Compound	Space group	Theory	DOS at EF [per eV per atom]
tetragonal YCu2AlGe	I4mm	r2SCAN meta-GGA	0.30
AgSn2As3	Cc	r2SCAN+rVV10	0.015
trigonal Ba3AgBi2O9	P-3m1	r2SCAN meta-GGA	0.26
tetragonal Sr2AgIn3Sn4	P-4m2	r2SCAN meta-GGA	0.28
cubic Na14Ba14CaN6	Fm-3m	r2SCAN meta-GGA	0.53
hcp Re	-	r2SCAN meta-GGA	0.71
monoclinic SrLa2Ni4Ga2	C2/m	r2SCAN meta-GGA	0.61
orthorhombic MgAgAl	Amm2	r2SCAN meta-GGA	0.25